* near-interface B_C in SiO2/4H-SiC (polar faces), 1.3 Å into the 4H-SiC from interface 1, the Si face, (0001), of 4H-SiC against SiO2, at a site bonded to 4 Si: HISS (remark: one site in one model; shallow levels aren't counted) thermodynamically stable charge state with EF at the 4H-SiC valence band maximum 0.00 e, stable charge state at the CBM of 4H-SiC -1 e